{"compound": "Al2O3 layer on the (0001) surface of Al0.25Ga0.75N", "system": "N atom (bonded to 2 Ga at 1.87 to 1.98 Å and 2 Al at 1.92 to 1.94 Å; 3.3 Å from the defect's centre; 4.1 Å into the Al0.25Ga0.75N from the interface at the Ga face (0001) of Al0.25Ga0.75N) at an N vacancy (charge +3; 4.0 Å into the Al0.25Ga0.75N from the interface at the Ga face (0001) of Al0.25Ga0.75N) in a stack", "method": "HSE06", "remark": "one small model of the interface; the glass has partly ordered", "N IAO charge (ground state) [e]": -0.94}